Calculations on Rb2AgCu2F7 in I4/mmm, #139 with r2SCAN+U yield a Rb 4p PDOS per atom integrated over occupied states of 6.0, an occupied Rb 4p band center relative to the valence band maximum of -9.26 eV, an Ag 4d PDOS per atom integrated over occupied states of 10, an occupied Ag 4d band center relative to the valence band maximum of -0.89 eV, a Cu 3d PDOS per atom integrated over occupied states of 9.1 and an occupied Cu 3d band center relative to the valence band maximum of -3.61 eV.

With r2SCAN+rVV10, we obtain for indium(II) iodide (InI2) in Pnna, #52 an In 5s PDOS per atom integrated over occupied states of 1.5, an occupied In 5s band center relative to the valence band maximum of -3.52 eV, an In 5p PDOS per atom integrated over occupied states of 1.3, an I 5p PDOS per atom integrated over occupied states of 5.2 and an occupied I 5p band center relative to the valence band maximum of -1.77 eV.

Calculations on Rb2Cu2PuSe4 in C2/m, #12 with r2SCAN+rVV10 yield a Rb 4p PDOS per atom integrated over occupied states of 6.0, an occupied Rb 4p band center relative to the valence band maximum of -11.44 eV, a Cu 3d PDOS per atom integrated over occupied states of 9.7, an occupied Cu 3d band center relative to the valence band maximum of -2.00 eV, a Pu 6d PDOS per atom integrated over occupied states of 2.4 and a Pu 5f PDOS per atom integrated over occupied states of 5.2.

With r2SCAN+rVV10, we obtain for C5H6ClN3O in P2_1/c, #14 a N 2p PDOS per atom integrated over occupied states of 3.9, an occupied N 2p band center relative to the valence band maximum of -4.58 eV, a Cl 3p PDOS per atom integrated over occupied states of 5.1 and an occupied Cl 3p band center relative to the valence band maximum of -3.63 eV.

With r2SCAN, we obtain for ZrPdSb in Pnma a Zr 4d PDOS per atom integrated over occupied states of 3.2, an occupied Zr 4d band centre relative to E_F of -2.34 eV, a Pd 4d PDOS per atom integrated over occupied states of 9.3, an occupied Pd 4d band centre relative to E_F of -3.91 eV, a Sb 5s PDOS per atom integrated over occupied states of 1.5 and an occupied Sb 5s band centre relative to E_F of -10.89 eV.

Calculations on LaZn3Si2 in C2/m, #12 with r2SCAN yield a Si 3p PDOS per atom integrated over occupied states of 3.6 and an occupied Si 3p band centre relative to E_F of -3.77 eV.

With r2SCAN, we obtain for SrNiPtSi2 in I-4m2, #119 a Ni 3d PDOS per atom integrated over occupied states of 8.9, an occupied Ni 3d band centre relative to E_F of -2.08 eV, a Pt 5d PDOS per atom integrated over occupied states of 9.0, an occupied Pt 5d band centre relative to E_F of -4.44 eV, a Si 3p PDOS per atom integrated over occupied states of 3.2 and an occupied Si 3p band centre relative to E_F of -3.55 eV.

With r2SCAN+rVV10, we obtain for C5H5AgO4 in P2_1, #4 an Ag 4d PDOS per atom integrated over occupied states of 9.9, an occupied Ag 4d band center relative to the valence band maximum of -1.97 eV, a H 1s PDOS per atom integrated over occupied states of 0.7, an occupied H 1s band center relative to the valence band maximum of -5.87 eV, a C 2p PDOS per atom integrated over occupied states of 2.4 and an occupied C 2p band center relative to the valence band maximum of -5.95 eV.

With r2SCAN, we obtain for La2Ni3PdGa2 in P3m1 a La 5d PDOS per atom integrated over occupied states of 2.1, an occupied La 5d band centre relative to E_F of -2.47 eV, a La 4f PDOS per atom integrated over occupied states of 0.2, an occupied La 4f band centre relative to E_F of -1.88 eV, a Ni 3d PDOS per atom integrated over occupied states of 8.9 and an occupied Ni 3d band centre relative to E_F of -1.88 eV.

With r2SCAN, we obtain for RhIr3ZnB3 in Pmmm a Rh 4d PDOS per atom integrated over occupied states of 8.3, an occupied Rh 4d band centre relative to E_F of -3.39 eV, an Ir 5d PDOS per atom integrated over occupied states of 7.9, an occupied Ir 5d band centre relative to E_F of -3.96 eV, a Zn 3d PDOS per atom integrated over occupied states of 10 and an occupied Zn 3d band centre relative to E_F of -7.52 eV.

With r2SCAN, we obtain for Ca3MgS4 in P4/mmm a S 3p PDOS per atom integrated over occupied states of 5.4 and an occupied S 3p band center relative to the valence band maximum of -1.56 eV.

Calculations on CaCu5-type SrCu5 in P6/mmm, #191 with r2SCAN yield a Cu 3d PDOS per atom integrated over occupied states of 9.8 and an occupied Cu 3d band centre relative to E_F of -3.09 eV.

Calculations on C14H12ClNO2S in P-1, #2 with r2SCAN+rVV10 yield a N 2p PDOS per atom integrated over occupied states of 3.6, an occupied N 2p band center relative to the valence band maximum of -6.65 eV, a S 3p PDOS per atom integrated over occupied states of 3.9, an occupied S 3p band center relative to the valence band maximum of -3.10 eV, a Cl 3p PDOS per atom integrated over occupied states of 5.1 and an occupied Cl 3p band center relative to the valence band maximum of -3.53 eV.

Calculations on 3R-tantalum(IV) sulfide with r2SCAN+rVV10 yield a Ta 5d PDOS per atom integrated over occupied states of 3.8, a S 3p PDOS per atom integrated over occupied states of 4.4 and an occupied S 3p band center relative to the valence band maximum of -3.21 eV.

With r2SCAN, we obtain for HfTaB3 in Cmcm, #63 a Hf 5d PDOS per atom integrated over occupied states of 3.0, an occupied Hf 5d band centre relative to E_F of -4.33 eV, a Ta 5d PDOS per atom integrated over occupied states of 3.9, an occupied Ta 5d band centre relative to E_F of -3.42 eV, a B 2p PDOS per atom integrated over occupied states of 2.5 and an occupied B 2p band centre relative to E_F of -5.14 eV.

With r2SCAN+rVV10, we obtain for C15H13Cl3LuN3O in P-1, #2 a Lu 4f PDOS per atom integrated over occupied states of 14, an occupied Lu 4f band center relative to the valence band maximum of -2.45 eV, a C 2p PDOS per atom integrated over occupied states of 2.8, an occupied C 2p band center relative to the valence band maximum of -4.85 eV, an O 2p PDOS per atom integrated over occupied states of 5.0 and an occupied O 2p band center relative to the valence band maximum of -4.68 eV.

With r2SCAN+U, we obtain for YCu3Pt4O12 in Im-3, #204 an Y 4d PDOS per atom integrated over occupied states of 1.1, an occupied Y 4d band centre relative to E_F of -5.13 eV, a Cu 3d PDOS per atom integrated over occupied states of 9.3, an occupied Cu 3d band centre relative to E_F of -4.62 eV, a Pt 5d PDOS per atom integrated over occupied states of 7.7 and an occupied Pt 5d band centre relative to E_F of -4.96 eV.

Calculations on Hf2IrCu in P4/mmm with r2SCAN yield a Hf 5d PDOS per atom integrated over occupied states of 3.1, an occupied Hf 5d band centre relative to E_F of -2.91 eV, an Ir 5d PDOS per atom integrated over occupied states of 7.9, an occupied Ir 5d band centre relative to E_F of -3.72 eV, a Cu 3d PDOS per atom integrated over occupied states of 9.7 and an occupied Cu 3d band centre relative to E_F of -3.40 eV.

Calculations on WMnRh6 in P4/mmm with r2SCAN yield a W 5d PDOS per atom integrated over occupied states of 4.7, an occupied W 5d band centre relative to E_F of -3.45 eV, a Mn 3d PDOS per atom integrated over occupied states of 5.5, an occupied Mn 3d band centre relative to E_F of -2.83 eV, a Rh 4d PDOS per atom integrated over occupied states of 8.2 and an occupied Rh 4d band centre relative to E_F of -2.98 eV.

With r2SCAN, we obtain for HfNb3C2As2 in P3m1, #156 a Hf 5d PDOS per atom integrated over occupied states of 3.0, a Nb 4d PDOS per atom integrated over occupied states of 4.1, an occupied Nb 4d band centre relative to E_F of -3.65 eV, a C 2p PDOS per atom integrated over occupied states of 3.2, an occupied C 2p band centre relative to E_F of -4.45 eV and an As 4s PDOS per atom integrated over occupied states of 1.5.

With r2SCAN, we obtain for BaZnIn3 in I-4m2, #119 an In 5p PDOS per atom integrated over occupied states of 2.6 and an occupied In 5p band centre relative to E_F of -2.58 eV.

Calculations on BaLuCo4O7 in Cc, #9 with r2SCAN+U yield a Co 3d PDOS per atom integrated over occupied states of 7.1, an occupied Co 3d band center relative to the valence band maximum of -3.27 eV, an O 2p PDOS per atom integrated over occupied states of 5.2 and an occupied O 2p band center relative to the valence band maximum of -3.32 eV.

Calculations on C2H6AuO2PS2 in P-1 with r2SCAN+rVV10 yield an Au 5d PDOS per atom integrated over occupied states of 9.6, an occupied Au 5d band center relative to the valence band maximum of -2.93 eV, a H 1s PDOS per atom integrated over occupied states of 0.6, an occupied H 1s band center relative to the valence band maximum of -5.62 eV, a C 2p PDOS per atom integrated over occupied states of 3.0 and an occupied C 2p band center relative to the valence band maximum of -6.19 eV.

Calculations on Zr8Co2Zn in C2/m with r2SCAN yield a Zr 4d PDOS per atom integrated over occupied states of 3.2, an occupied Zr 4d band centre relative to E_F of -1.79 eV, a Co 3d PDOS per atom integrated over occupied states of 7.9, an occupied Co 3d band centre relative to E_F of -1.98 eV, a Zn 3d PDOS per atom integrated over occupied states of 9.9 and an occupied Zn 3d band centre relative to E_F of -7.39 eV.

With r2SCAN, we obtain for Fe4PtAl5 in P4/mmm, #123 a Fe 3d PDOS per atom integrated over occupied states of 7.0, an occupied Fe 3d band centre relative to E_F of -2.21 eV, a Pt 5d PDOS per atom integrated over occupied states of 9.1, an occupied Pt 5d band centre relative to E_F of -4.43 eV, an Al 3p PDOS per atom integrated over occupied states of 2.4 and an occupied Al 3p band centre relative to E_F of -4.31 eV.

Calculations on TiCo3Ga2 in P-3m1 with r2SCAN yield a Ga 4p PDOS per atom integrated over occupied states of 2.6 and an occupied Ga 4p band centre relative to E_F of -4.04 eV.

Calculations on Ba6Si2I3Cl in C2/m, #12 with r2SCAN+rVV10 yield a Cl 3p PDOS per atom integrated over occupied states of 5.8 and an occupied Cl 3p band centre relative to E_F of -6.17 eV.

With r2SCAN+rVV10, we obtain for Zr6CBr12 in R-3, #148 a Zr 4d PDOS per atom integrated over occupied states of 2.8, an occupied Zr 4d band center relative to the valence band maximum of -3.82 eV, a C 2p PDOS per atom integrated over occupied states of 3.2, an occupied C 2p band center relative to the valence band maximum of -4.70 eV, a Br 4p PDOS per atom integrated over occupied states of 5.3 and an occupied Br 4p band center relative to the valence band maximum of -4.96 eV.

With r2SCAN, we obtain for Ta2Fe3Ge in P6_3/mmc, #194 a Ta 5d PDOS per atom integrated over occupied states of 4.1, an occupied Ta 5d band centre relative to E_F of -2.53 eV, a Fe 3d PDOS per atom integrated over occupied states of 6.8, an occupied Fe 3d band centre relative to E_F of -2.76 eV, a Ge 4s PDOS per atom integrated over occupied states of 1.3 and an occupied Ge 4s band centre relative to E_F of -10.17 eV.

Calculations on C2H6O6Sr in P2_12_12_1, #19 with r2SCAN+rVV10 yield a H 1s PDOS per atom integrated over occupied states of 0.5, an occupied H 1s band center relative to the valence band maximum of -5.68 eV, a C 2p PDOS per atom integrated over occupied states of 1.9, an occupied C 2p band center relative to the valence band maximum of -5.32 eV, an O 2p PDOS per atom integrated over occupied states of 4.9 and an occupied O 2p band center relative to the valence band maximum of -2.71 eV.

Calculations on Ca2Ag4In5 in Immm, #71 with r2SCAN yield an Ag 4d PDOS per atom integrated over occupied states of 9.8, an occupied Ag 4d band centre relative to E_F of -5.21 eV, an In 5s PDOS per atom integrated over occupied states of 1.3, an occupied In 5s band centre relative to E_F of -5.64 eV, an In 5p PDOS per atom integrated over occupied states of 2.5 and an occupied In 5p band centre relative to E_F of -2.81 eV.

With r2SCAN, we obtain for barium holmium tantalate (Ba2HoTaO6) in Fm-3m, #225 an O 2p PDOS per atom integrated over occupied states of 5.1 and an occupied O 2p band center relative to the valence band maximum of -1.70 eV.